Hf6VRh5 [Pmmn] by r2SCAN => states at the Fermi level 0.47 per eV per atom
Ba4Ge2Se3Te5 [P1] by r²SCAN+rVV10 => mean electron effective mass 0.62 m_e
Br4NaRb3 [Cmmm] by r²SCAN+rVV10 => hole mass (along a) 3.1 m_e, hole mass (along c) 3.2 m_e, hole mass (along b) 3.2 m_e
Ge2InLa [P4/mmm] by r2SCAN => unscreened plasma energy of free electrons 7.17 eV, least unscreened plasma energy over polarisations 6.77 eV, lowest plasmon 13.95 eV, plasmonic quality −ε1/ε2 at 633 nm 0.98, sunlight absorbed by an opaque piece 25 %, daylight through a 10 nm film 24 %
rock-salt NpSe by r²SCAN+rVV10 => density 10.3 g/cm³
Au4GaLa2Zn3 [P-4m2] by r2SCAN => volume 21 Å³/atom
Ga7Ti3 [C2/m] by r2SCAN => reflectance (450 nm) 51 %, reflectance (550 nm) 54 %, reflectance (633 nm) 55 %, reflectance (650 nm) 56 %
Bi2Cu2O2SeTe [P4mm] by r2SCAN => gap slope with pressure 54.2 meV/GPa, calculated gap slope with log volume -4.25 eV, calculated least direct gap slope with log volume -4.71 eV, hydrostatic bulk modulus 78.4 GPa
CdCu2Se4Si [I-42m] by r2SCAN => distance to the next valence band 0.00 eV
AuLaS2 [P21/m] by r²SCAN+rVV10 => elastic constant (C44) 6.0 GPa, elastic constant (C55) 28.1 GPa, elastic constant (C66) 14.8 GPa, elastic constant (C15) 12.7 GPa, elastic constant (C25) 13.4 GPa, elastic constant (C35) 16.3 GPa
AsF5Sr [Pbcm] by r2SCAN => elastic constant (C11) 64.2 GPa, elastic constant (C12) 27.9 GPa, elastic constant (C13) 31.5 GPa, elastic constant (C22) 60.5 GPa, elastic constant (C23) 27.2 GPa, elastic constant (C33) 71.1 GPa
Cu6LaSc2 [P6/mmm] by r2SCAN => shear modulus 21.8 GPa, Young's modulus 60.2 GPa, Poisson ratio 0.38, density 6.60 g/cm³, hydrostatic bulk modulus 77.9 GPa, universal anisotropy index 0.39
Al2PdY [Cmcm] by r2SCAN => mean Bader basin volume (Y) 16.0 Å³, mean Bader basin volume (Pd) 31.3 Å³, mean Bader basin volume (Al) 14.4 Å³
TiRh5P [P4/mmm] by r2SCAN => states at the Fermi level per eV per atom of its element (Ti 3d) 0.29, states at the Fermi level per eV per atom of its element (Rh 4d) 0.54, states at the Fermi level per eV per atom of its element (P 3p) 0.13
C3La2W [Cmce] by r²SCAN shifted to the HSE06 gap => refractive index at long wavelengths 4.25, electronic permittivity 18.0, refractive index at 589 nm 3.68, birefringence at long wavelengths 0.331, birefringence at 589 nm 0.622, onset of direct absorption at 1 per μm 0.56 eV
SiVY [P4/nmm] by r2SCAN => wavelength (dip in reflectance) 400 nm, reflectance (dip in reflectance) 38 %